Simulation summary

Co5CuAl4 (P4/mmm), at 5 GPa by r²SCAN -> change in volume -2.827 %
La2In2SeS5 (Cm, No. 8) by PET-OMat-S+D3(BJ) (machine-learned potential) -> lowest optical phonon at the zone centre (negative if imaginary) 39.20 cm⁻¹
PbHfS3 (Pm-3m, No. 221) by HSE06 -> mean electron effective mass 0.25 m_e
Pb5S4Se (I4/m) by PBEsol -> volume 26 Å³/atom
Sc5SeS4 (Immm), -1.5% uniaxial strain along [100] by r²SCAN+D3(BJ) -> volume 18 Å³/atom
ordered Al0.5Ga0.5N (P-3m1, No. 164) by r²SCAN -> mean electron effective mass 0.36 m_e
NaBa2O6At (Fm-3m), -3.6% uniaxial strain along [001] by HSE06 -> density 6.661 g/cm³, mean distance to the nearest neighbour 2.178 Å, shortest distance from O to its first shell of neighbours 1.938 Å, longest distance from O to its first shell of neighbours 1.967 Å, mean transverse strain 0.914 %
CrPt6As (P4/mmm, No. 123) by PET-OMat-S (machine-learned potential) -> lowest optical phonon at the zone centre (negative if imaginary) -57.21 cm⁻¹
ordered ZrS0.2Se1.8 (P3m1, No. 156), -3% isotropic strain within the (0001) plane by r²SCAN+D3(BJ) -> volume 24 Å³/atom
C10H7F2N3O (P-1, No. 2), under 0.5 GPa by PBEsol+D3 (remark: doubtful) -> hole mass (harmonic mean over directions) 3.422 m_e
Na4CdAs2 (R-3m, No. 166), -1.2% isotropic strain within the (0001) plane by r²SCAN -> mean electron effective mass 0.18 m_e
Ta4RuFe3 (P4/mmm) by AM05 (remark: doubtful: it includes the strain energy of another functional's geometry) -> formation energy -0.2 eV/atom
SnS2 (R-3m, No. 166), uniaxial [1-100] strain of -1.2% by rev-vdW-DF2 -> volume 23 Å³/atom
SO2 (Aea2), +0.8% uniaxial strain along [100] by HSE06+D3 -> calculated smallest direct gap 5.183 eV, median energy of the optical transitions 11.69 eV
Sn2Cr3S8 (C2/m) by MACE-MPA-0 (machine-learned potential) (remark: without LO-TO splitting) -> highest zone-center phonon frequency 293 cm-1
Cd2ZnTe3 (Immm, No. 71) by SevenNet-0 (machine-learned potential) -> volume 27 Å³/atom
Li10GeP2S12 (P42mc, No. 105) by MACE-MPA-0 (machine-learned potential) -> volume 20 Å³/atom
In4GaP4As (I-4m2, No. 119) by MACE-MPA-0 (machine-learned potential) -> bulk modulus 66 GPa
HgInBr4 (P-1, No. 2), at the lattice parameters of HgGaBr4 by DD-r²SCANH -> calculated smallest direct gap 4.136 eV
Na3VTe4 (P-43m, No. 215) by r²SCAN -> formation energy -0.7 eV/atom
TiNb (Pmm2, No. 25) by HSE06 (remark: doubtful: it relaxed to a cell whose proportions differ from the given one's by over 8%) -> calculated band gap 0.0 eV
Mg2FePN4 (Fmm2, No. 42) by PBEsol -> net magnetic moment 0.0 μB/atom
Ti2NbGe2 (P4/mbm, No. 127) by HSE06 -> formation energy -0.7 eV/atom
Hf4RhCu (Cmmm, No. 65) by PBEsol -> formation energy -0.4 eV/atom